| Crystal | Symmetry | System | Functional | Spin density integrated over the atom's Voronoi cell [electrons] |
|---|---|---|---|---|
| diamond cubic silicon | Fd-3m, No. 227 | indium substitutional paired with the oxygen interstitial, charge 0, spin 1/2, about Cs symmetry, nucleus: Si with 4 Si at 2.35 to 2.36 Å, 5.82 Å from the atom with the most spin | r²SCAN on HSE06 geometries | 0.043 |